At the PBE+D3(BJ) level, AlGaInP3 (P3m1, No. 156) (biaxially strained by +2.25% in the (11-20) plane) shows a m_h* (harmonic average over directions) of 0.258 m₀.
When HfSrO3 (orthorhombic perovskite, Pnma) is measured, the longitudinal speed of sound is 6.118 km/s (ceramic, 298 K, 91% dense, ultrasonic pulse-echo), the transverse speed of sound is 3531 m/s (ceramic, 298 K, 91% dense, ultrasonic pulse-echo) and the Debye temperature is 490 K (ceramic, from elastic constants, 91% dense, ultrasonic pulse-echo). According to GGA-PBE, cubic perovskite HfSrO3 has a ν_H of 0.238, a longitudinal sound speed in the polycrystalline material of 6.330 km s⁻¹, a transverse elastic wave velocity in the polycrystal of 3.713 km s⁻¹ and a Debye temperature (elastic) of 507.7 K.
At the GGA-PBE level, In4AsN3 (P-43m, No. 215) (uniaxially strained by -1.5% along [001]) shows a calculated band-gap energy of 0.00 eV.
According to GGA-PBEsol, SnAg2Au (Pmm2, No. 25) (biaxially strained by +1.6% in the (010) plane) has an a of 3.063 Å, a unit cell dimension b of 9.197 Å, a c-axis lattice parameter of 5.421 Å, a mass per unit volume of 11.56 g/cm³, a mean nearest-neighbor separation of 2.861 Å and a shortest Au–X distance (X in the first shell) of 2.828 Å.
At the AM05 level, VNaO2 (C2/m, No. 12) shows a calculated band-gap energy of 0.00 eV.
According to GGA-PBEsol, zinc-blende ZnS (biaxially strained by +1.5% in the (110) plane) (remark: doubtful) has an out-of-plane strain ε_⊥ for the (110) orientation of -1.087 %.
According to GGA-PBEsol, Zn3MgSe4 (R3m, No. 160) has an average volume per atom of 23.3 Å^3/atom.
According to GGA-PBEsol, CuAg2Co (Pmm2, No. 25) (at a pressure of 3 GPa) has an a of 2.645 Å, a unit cell dimension b of 4.408 Å, a c-axis lattice parameter of 4.690 Å, a mass per unit volume of 10.27 g/cm³, a mean nearest-neighbor separation of 2.613 Å and a shortest Co–X distance (X in the first shell) of 2.618 Å.